Computed values

Formula; System; Functional; Remark; Result
gaseous W(OH)2Cl4; -; ωB97X-D3(BJ); -; permanent dipole moment 1.12 D
an isolated pair of neutral Zr and Rh atoms; lowest electronic state found, positive if the Rh end is positive; scalar-relativistic r2SCAN; -; "electric dipole moment at an internuclear distance of 0.3 Å 0.59 D; electric dipole moment at an internuclear distance of 0.35 Å 3.15 D; electric dipole moment at an internuclear distance of 0.4 Å 0.78 D; electric dipole moment at an internuclear distance of 0.45 Å 0.42 D; electric dipole moment at an internuclear distance of 0.5 Å -2.58 D; electric dipole moment at an internuclear distance of 0.6 Å -3.98 D"
gaseous AsH(NMe2); name: (dimethylamido)hydridoarsenic; ωB97M-V without VV10//ωB97X-D3(BJ); -; total dipole moment 1.51 D
gaseous Al(C2H5)F2; -; PBE0-D3(BJ); -; "permanent electric dipole moment 2.40 D; energy of the highest occupied molecular orbital (HOMO) -8.52 eV; calculated frontier orbital energy gap 7.64 eV; zero-point energy, E_ZPE 183.4 kJ mol⁻¹; S_m° (T = 298 K) 346 J/(mol K)"
gaseous CrO3; -; PBE0-D3(BJ); -; "permanent dipole moment 2.95 D; HOMO eigenvalue -9.34 eV; calculated E_LUMO − E_HOMO 4.07 eV; E_ZPVE 25.5 kJ mol⁻¹; standard-state entropy at 298 K 276 J/(mol K); wavenumber of the strongest IR-active mode in the harmonic approximation 1110 cm-1"
gaseous MoHCpCl(CO)(NO); -; ωB97X-D3(BJ); -; permanent dipole moment 5.06 D
gaseous LaCl2(OiPr); name: dichloro(isopropoxo)lanthanum; ωB97M-V without VV10//ωB97X-D3(BJ); -; total dipole moment 4.36 D
gaseous Ti(OiPr)4; -; PBE0-D3(BJ); -; "permanent dipole moment 1.73 D; HOMO eigenvalue -7.33 eV; calculated E_LUMO − E_HOMO 6.83 eV; E_ZPVE 1031.8 kJ mol⁻¹; standard-state entropy at 298 K 687 J/(mol K); wavenumber of the strongest IR-active mode in the harmonic approximation 1175 cm-1"
gaseous Ti(NMe2)3(dmp); dmp: 3-dimethylaminopropyl; PBE0-D3(BJ); -; "permanent dipole moment 2.56 D; HOMO eigenvalue -5.22 eV; calculated E_LUMO − E_HOMO 4.90 eV; E_ZPVE 1083.9 kJ mol⁻¹; standard-state entropy at 298 K 646 J/(mol K); wavenumber of the strongest IR-active mode in the harmonic approximation 2954 cm-1"
gaseous WFCl5; name: pentachlorofluorotungsten; ωB97M-V without VV10//ωB97X-D3(BJ); -; total dipole moment 0.74 D
gaseous Ru(C5Me5)(C6H9O) (C6H9O has SMILES C=C(C)C=C(C)[O-]); from the crystal with space group P212121, 4 formula units per primitive cell; rev-vdW-DF2; -; "total dipole moment 3.18 D; mean distance between bonded ruthenium and oxygen atoms 2.169 angstrom; mean distance between bonded ruthenium and carbon atoms 2.186 angstrom"
gaseous In(C7H13N2)(Me)2 (C7H13N2 has SMILES CN=C(C)C=C(C)[N-]C); from the crystal with space group P21212, hypothetical packing copied from the Al analogue; rev-vdW-DF2; -; "total dipole moment 1.67 D; mean distance between bonded indium and nitrogen atoms 2.205 angstrom; mean distance between bonded indium and carbon atoms 2.180 angstrom"
S–Os pair (neutral atoms, isolated); positive sign corresponds to δ+ on Os, lowest electronic state obtained; scalar-relativistic r2SCAN; -; "electric dipole moment at an internuclear distance of 0.3 Å -3.61 D; electric dipole moment at an internuclear distance of 0.35 Å -3.03 D; electric dipole moment at an internuclear distance of 0.4 Å -3.30 D; electric dipole moment at an internuclear distance of 0.45 Å -2.82 D; electric dipole moment at an internuclear distance of 0.5 Å -2.47 D; electric dipole moment at an internuclear distance of 0.6 Å -1.63 D"
gaseous SnCl2(NHMe2); name: dichloro(dimethylamine)tin; ωB97M-V without VV10//ωB97X-D3(BJ); -; total dipole moment 6.01 D
Rh–Pd pair (neutral atoms, isolated); positive sign corresponds to δ+ on Pd, lowest electronic state obtained; scalar-relativistic r2SCAN; -; "electric dipole moment at an internuclear distance of 0.8 Å -0.25 D; electric dipole moment at an internuclear distance of 0.9 Å -0.65 D; electric dipole moment at an internuclear distance of 1 Å -0.71 D; electric dipole moment at an internuclear distance of 1.1 Å -0.80 D; electric dipole moment at an internuclear distance of 1.2 Å -1.32 D; electric dipole moment at an internuclear distance of 1.3 Å -0.39 D"
an isolated pair of neutral He and Mg atoms; lowest electronic state found, positive if the Mg end is positive; scalar-relativistic r2SCAN; -; "electric dipole moment at an internuclear distance of 0.25 Å -0.31 D; electric dipole moment at an internuclear distance of 0.3 Å -0.31 D; electric dipole moment at an internuclear distance of 0.35 Å -0.26 D; electric dipole moment at an internuclear distance of 0.4 Å -0.20 D; electric dipole moment at an internuclear distance of 0.45 Å -0.19 D; electric dipole moment at an internuclear distance of 0.5 Å -2.69 D"
Al–K pair (neutral atoms, isolated); positive sign corresponds to δ+ on K, lowest electronic state obtained; scalar-relativistic r2SCAN; -; "electric dipole moment at an internuclear distance of 2.6 Å 7.62 D; electric dipole moment at an internuclear distance of 2.8 Å 6.03 D"
gaseous Ir(Me-amd)(CO); Me-amd: N,N'-dimethylacetamidinate; ωB97X-D3(BJ); -; permanent dipole moment 4.71 D
gaseous Ti(OOH)F3; -; ωB97X-D3(BJ); -; permanent dipole moment 2.59 D
gaseous [ZnFCl]2; -; PBE0-D3(BJ); -; "permanent dipole moment 0.01 D; HOMO eigenvalue -9.07 eV; calculated E_LUMO − E_HOMO 6.81 eV; E_ZPVE 19.3 kJ mol⁻¹; standard-state entropy at 298 K 390 J/(mol K); wavenumber of the strongest IR-active mode in the harmonic approximation 507 cm-1"
Br–Rb pair (neutral atoms, isolated); positive sign corresponds to δ+ on Rb, lowest electronic state obtained; scalar-relativistic r2SCAN; -; "electric dipole moment at an internuclear distance of 2.2 Å 6.48 D; electric dipole moment at an internuclear distance of 2.4 Å 7.73 D"
gaseous WOBr; name: bromooxotungsten; ωB97M-V without VV10//ωB97X-D3(BJ); -; total dipole moment 1.60 D
gaseous GeCl4; from the crystal with space group P21/c, 4 formula units per primitive cell; rev-vdW-DF2; -; "total dipole moment 0.00 D; lowest harmonic vibrational frequency 117 cm-1; mean distance between bonded germanium and chlorine atoms 2.132 angstrom"
an isolated pair of neutral Xe and Ba atoms; lowest electronic state found, positive if the Ba end is positive; scalar-relativistic r2SCAN; -; "electric dipole moment at an internuclear distance of 2.4 Å -0.28 D; electric dipole moment at an internuclear distance of 2.6 Å -1.15 D; electric dipole moment at an internuclear distance of 2.8 Å -1.93 D; electric dipole moment at an internuclear distance of 3 Å -2.51 D; electric dipole moment at an internuclear distance of 3.25 Å -2.87 D; electric dipole moment at an internuclear distance of 3.5 Å -2.85 D"
gaseous SiH3SiF3; -; ωB97X-D3(BJ); -; permanent dipole moment 2.11 D
gaseous [V(nPr)4]2; -; PBE0-D3(BJ); a ground state's spin is unsure; "permanent dipole moment 0.26 D; HOMO eigenvalue -6.06 eV; calculated E_LUMO − E_HOMO 4.24 eV; E_ZPVE 1934.8 kJ mol⁻¹; standard-state entropy at 298 K 1061 J/(mol K); wavenumber of the strongest IR-active mode in the harmonic approximation 3115 cm-1"
gaseous Mo(NH2); name: amidomolybdenum; ωB97M-V without VV10//ωB97X-D3(BJ); a structure keeps a stray imaginary mode; total dipole moment 1.18 D
gaseous [MoCl5]2; -; PBE0-D3(BJ); a ground state's spin is unsure; "permanent dipole moment 0.00 D; HOMO eigenvalue -7.94 eV; calculated E_LUMO − E_HOMO 2.48 eV; E_ZPVE 38.8 kJ mol⁻¹; standard-state entropy at 298 K 607 J/(mol K); wavenumber of the strongest IR-active mode in the harmonic approximation 407 cm-1"
gaseous SiCl3(NHiPr); -; PBE0-D3(BJ); -; "permanent dipole moment 2.78 D; HOMO eigenvalue -7.57 eV; calculated E_LUMO − E_HOMO 7.15 eV; E_ZPVE 306.3 kJ mol⁻¹; standard-state entropy at 298 K 442 J/(mol K); wavenumber of the strongest IR-active mode in the harmonic approximation 584 cm-1"
gaseous MnCl; name: manganese monochloride; ωB97M-V without VV10//ωB97X-D3(BJ); -; total dipole moment 2.87 D
gaseous Rh(NH2)3; name: triamidorhodium; ωB97M-V without VV10//ωB97X-D3(BJ); -; total dipole moment 0.00 D
gaseous InMe2(StBu); name: (tert-butanethiolato)dimethylindium; ωB97M-V without VV10//ωB97X-D3(BJ); -; total dipole moment 1.92 D